When RbLiGeF6 (space group P312) is calculated with GGA-PBEsol, the second-order elastic constant C33 is 45.20 GPa, the second-order elastic constant C44 is 14.04 GPa, the polycrystalline Poisson's ratio ν (Hill average) is 0.293, the longitudinal sound velocity v_l (polycrystalline) is 3.723 km s⁻¹, the S-wave velocity of the polycrystalline material is 2.014 km s⁻¹ and the Debye temperature from elastic constants is 267.9 K. When AlAgLa4 (space group P4/mmm, #123) is calculated with GGA-PBEsol, the second-order elastic constant C33 is 39.23 GPa, the second-order elastic constant C44 is 24.32 GPa, the polycrystalline Poisson's ratio ν (Hill average) is 0.295, the longitudinal sound velocity v_l (polycrystalline) is 2.970 km s⁻¹, the S-wave velocity of the polycrystalline material is 1.602 km s⁻¹ and the Debye temperature from elastic constants is 174.6 K. We ran GGA-PBEsol on InAu6Sb (space group P-6m2, #187) and found that its second-order elastic constant C33 is 166.1 GPa, its second-order elastic constant C44 is 24.24 GPa, its highest phonon frequency at q = 0 for the cell used in the calculation is 142.9 1/cm, its polycrystalline Poisson's ratio ν (Hill average) is 0.460, its longitudinal sound velocity v_l (polycrystalline) is 3.021 km s⁻¹ and its S-wave velocity of the polycrystalline material is 0.827 km s⁻¹. When Ir5Ru4 (space group I4/mmm, #139) is calculated with GGA-PBEsol, the second-order elastic constant C33 is 621.8 GPa, the second-order elastic constant C44 is 297.3 GPa, the polycrystalline Poisson's ratio ν (Hill average) is 0.227, the longitudinal sound velocity v_l (polycrystalline) is 6.178 km s⁻¹, the S-wave velocity of the polycrystalline material is 3.670 km s⁻¹ and the Debye temperature from elastic constants is 505.4 K.